Computed values

Task: estimate the DD-PBE0 on HSE06 geometries result for interstitial tantalum (Taᵢ) in α-Al₂O₃ (charge +1, spin 1, about S6 symmetry, nucleus: O with 4 Al at 1.82 to 1.98 Å, 4.48 Å from the atom with the most spin, mean of 6 alike).
Answer: isotropic hyperfine parameter a for ¹⁷O -0.50 MHz, anisotropic part b of the ¹⁷O hyperfine interaction (A∥ = a_iso + 2b) -0.16 MHz, ¹⁷O quadrupole coupling constant 2.20 MHz and net unpaired spin inside the atomic Voronoi polyhedron 0.001 electrons

Q: What does r²SCAN on HSE06 geometries give for strontium incorporated on the hafnium sublattice next to silicon incorporated on the hafnium sublattice (SrHf–SiHf) in monoclinic HfO₂ (P2₁/c) (charge -1, spin 1/2, about C1 symmetry, nucleus: O with 1 O at 2.08 Å and 3 Hf at 2.10 to 2.16 Å, with the most spin) (remark: this charge is never the stable one; in a test radical the isotropic part was over 25% off the all-electron value)?
A: The isotropic hyperfine parameter a for ¹⁷O is -102 MHz and the anisotropic part b of the ¹⁷O hyperfine interaction (A∥ = a_iso + 2b) is -80.5 MHz.